{"formula": "clean (111) surface of copper", "case": "reaction [C4H9S]* + SiH(NMe2)3 → NMe2* + [C4H9S]SiH(NMe2)2 (SiH(NMe2)3 = tris(dimethylamino)silane) at a full inhibitor layer of butanethiol (bound by BuSH → C4H9S* + ½ H2; 6.1 per nm²), less one molecule per cell,, at a gas pressure of 10 Pa, in a 1.48 nm² simulation cell", "xc": "transition-state theory on optB88-vdW//r2SCAN+rVV10", "remark": "not checked against measurements; from a constrained structure, not a true saddle; the final products' energy is unknown; with estimated vibrations", "log₁₀ of the net reaction rate per surface site (s⁻¹) at 150 °C, side reactions ignored": -36.4, "log₁₀ of the net reaction rate per surface site (s⁻¹) at 250 °C, side reactions ignored": -29.9, "log₁₀ of the net reaction rate per surface site (s⁻¹) at 350 °C, side reactions ignored": -25.4}
{"formula": "amorphous HfO2 with 6.7 OH per nm²", "case": "reaction O-H* + HfCp(NMe2)3 → O-Hf(C5H5)(NMe2)2* + HNMe2 (HfCp(NMe2)3 = (cyclopentadienyl)tris(dimethylamido)hafnium) at a full inhibitor layer of 1-hexyne (bound by BuCCH + OH* → C6H9* + H2O; 5.0 per nm²), 1.19 nm² cell, gas at 10 Pa", "xc": "transition-state theory on optB88-vdW//r2SCAN+rVV10", "remark": "not checked against measurements; from a constrained structure, not a true saddle; one patch of a glass that a learned potential made; with estimated vibrations", "Arrhenius activation energy of the surface reaction starting from the adsorbed state at 250 °C [eV]": 8.06, "log10[k(250 °C)/s⁻¹] for the adsorbed precursor state reacting": -69.6, "log10 of the reactive sticking probability at 250 °C": -78.8}
{"formula": "amorphous SiO2 with 4.1 OH/nm²", "case": "reaction C6H15Si* + H2 → C6H16Si + H* at a full inhibitor layer of butyl(dimethylamino)dimethylsilane (bound by SiMe2(nBu)(NMe2) + H* → SiC6H15* + C2H7N; 2.1 per nm²), cell footprint 1.45 nm²", "xc": "rev-vdW-DF2//r2SCAN+rVV10", "remark": "r2SCAN+rVV10 missed its lab check on layers' densities and losses; one patch of a glass that a learned potential made; the slab has a lower form", "ETS − EIS, with the adsorbed state as initial state (IS) [eV]": 2.42, "apparent activation energy relative to the separated reactants [eV]": 2.40, "E(adsorbed products) − E(separated reactants) [eV]": 1.16, "energy of the separated products relative to the separated reactants [eV]": 1.66, "byproduct desorption energy, E_des [eV]": 0.50}
{"formula": "clean (110) surface of tungsten", "case": "reaction Al(iBu)3 → Al(iBu)2* + iBu* (Al(iBu)3 = triisobutylaluminium) at a full inhibitor layer of butanethiol (bound by BuSH → C4H9S* + ½ H2; 6.1 per nm²), at a gas pressure of 10 Pa, in a 1.48 nm² simulation cell", "xc": "transition-state theory on rev-vdW-DF2//r2SCAN+rVV10", "remark": "not checked against measurements; from a constrained structure, not a true saddle; with estimated vibrations", "log10[k(250 °C)/s⁻¹] for the adsorbed precursor state reacting": -99.2}
{"formula": "clean TiN(100)", "case": "reaction [C4H9S]* + RuCpEt(CO)2 → [C4H9S]Ru(C5H5)Et(CO)* + CO (RuCpEt(CO)2 = dicarbonyl(cyclopentadienyl)(ethyl)ruthenium) at a full inhibitor layer of butanethiol (bound by BuSH → C4H9S* + ½ H2; 5.6 per nm²), less one molecule per cell,, at a gas pressure of 10 Pa, in a 1.78 nm² simulation cell", "xc": "transition-state theory on optB88-vdW//r2SCAN+rVV10", "remark": "not checked against measurements; a higher saddle may lie on the way; from a constrained structure, not a true saddle; its electronic state is in doubt; other bonds change too; the reference layer relaxed to a lower form; with estimated vibrations", "log10 of the reverse rate constant in s⁻¹ at 250 °C": 4.0}
{"formula": "Ru(0001) surface covered by a quarter monolayer of oxygen on hcp sites in a (2×2) pattern", "case": "reaction Ru(tmm)(CO)3 → Ru(tmm)(CO)2* + CO* (Ru(tmm)(CO)3 = tricarbonyl(trimethylenemethane)ruthenium) at a full inhibitor layer of (dimethylamino)trimethylsilane (bound by SiMe3(NMe2) → SiC3H9* + C2H6N*; 1.1 per nm²), less one molecule per cell,, at a gas pressure of 10 Pa, in a 1.76 nm² simulation cell", "xc": "transition-state theory on r2SCAN+rVV10", "remark": "not checked against measurements; with estimated vibrations", "Arrhenius activation energy of the surface reaction starting from the adsorbed state at 250 °C [eV]": 0.52, "log10 of the prefactor of the reaction from the adsorbed state in s⁻¹ at 250 °C": 13.1, "log10[k(250 °C)/s⁻¹] for the adsorbed precursor state reacting": 8.1, "log10 of the reverse rate constant in s⁻¹ at 250 °C": 5.5, "log10 of the site-normalised forward rate (s⁻¹) at 250 °C, reverse step neglected": 4.2}